compound; case; functional; remark; ¹¹⁵In NQCC (C_Q) [MHz]; electric-field-gradient (EFG) asymmetry η
amorphous InGaZnO4 (cooled at 270 K/ps); In atom (bonded to 6 O at 2.08 to 2.37 Å), defect-free, quenched sample 6; DFT (r2SCAN); "such values missed their lab check, which had only other elements; a learned potential made the glass"; 208; 0.42